Simulation summary

DFT (PBEsol) gives cobalt as a solute on the (111) face of Cu [No. 225] (surface: unreconstructed (557), step type: A, terrace width: 12.4 Å, step length per Co: 7.6 Å, substitution site: mid-terrace Cu (top layer)) (remark: converged only to about 0.04 eV) a change in the work function from the clean surface's of 0.06 eV.
DFT (PBEsol) predicts that copper as a solute on the (111) face of Rh [No. 225] (surface: vicinal (332) (unreconstructed), step: B (close-packed, triangular microfacet), terrace width: 12.3 Å, coverage: 1 Cu/8.0 Å of step, configuration: step-attached adatom) (remark: converged only to about 0.04 eV) has a change in the work function from the clean surface's of 0.03 eV.
DFT (PBEsol) gives ruthenium as a solute on the (110) face of W [No. 229] (surface: vicinal (5 4 -1), unreconstructed, step direction: [1-11], terrace width: 11.6 Å, coverage: 1 Ru per 8.2 Å of step, site: step-attached adatom) (remark: converged only to about 0.04 eV) a change in the work function from the clean surface's of -0.06 eV.
DFT (PBEsol) gives cobalt as a solute on the (0001) face of Ru [No. 194] (unreconstructed vicinal (01-19), alternating A/B steps, avg. terrace width 10.5 Å, substitution site: top-layer Ru at base of close-packed A step (square microfacet), 1 Co/8.1 Å of step) (remark: converged only to about 0.04 eV) a change in the work function from the clean surface's of 0.00 eV.
DFT (PBEsol) gives the solute Mg on the (110) surface of Mo [Im-3m] (unreconstructed, with the step along [1-11], on the vicinal (5 4 -1) surface with terraces 11.5 Å wide, one Mg per 8.1 Å of step, with Mg attached to the step as an adatom) (remark: converged only to about 0.04 eV) a change in the work function from the clean surface's of -0.33 eV.